Nb(110)/LaScO$_{3}$(010)
functional: r2SCAN+rVV10
remark: this method failed a lab check: a work of adhesion's change between two substrates
work of separation: 1.56 J/m²
work of adhesion (at most twice the metal's surface energy): 1.56 J/m²
contact angle: 111 degrees

Cs$_{2}$Hg$_{3}$Sn$_{2}$S$_{8}$ (P$\bar{1}$, triclinic), electrons
functional: r2SCAN + spin-orbit coupling
highest power factor over relaxation time (with a coefficient of at least 100 microvolt per K, 900 K): 12 ×10¹⁰ W/(m K² s)

C$_{8}$H$_{6}$CdCl$_{2}$N$_{4}$ (Cmcm, orthorhombic)
functional: r2SCAN + spin-orbit coupling
undoped Seebeck coefficient (a, 900 K): 1014 μV/K
undoped Seebeck coefficient (b, 900 K): 932 μV/K
undoped Seebeck coefficient (c, 900 K): -755 μV/K

Sr3Pd6PtB2 (R-3m)
functional: r2SCAN meta-GGA
field gradient Vzz (Pt): -30.1 ×10²¹ V/m²
field gradient's asymmetry (Pt): 0.00

Ba$_{2}$Pd$_{4}$AuGa$_{3}$ (P$\bar{4}$m2, tetragonal), 197Au Mössbauer spectrum
functional: r2SCAN meta-GGA
quadrupole splitting (Au): 0.84 mm/s
field gradient Vzz (Au): 7.95 ×10²¹ V/m²
field gradient's asymmetry (Au): 0.00

BaMg$_{2}$Si$_{2}$O$_{7}$ (C2/c, monoclinic), absolute temperature 300 K
functional: r2SCAN meta-GGA
frequency below which heat is carried in 100 nm grains (50%): 81 cm-1

Hf$_{4}$NiAuP$_{2}$ (Pm, monoclinic)
functional: r2SCAN meta-GGA
quadrupole coupling size (Au): 372 MHz
highest NQR line (Au): 213 MHz

Hf2Co2Si (Cmmm)
functional: r2SCAN meta-GGA
magnon bandwidth: 891 meV
fastest magnon speed: 170 km/s
slowest magnon speed: 76 km/s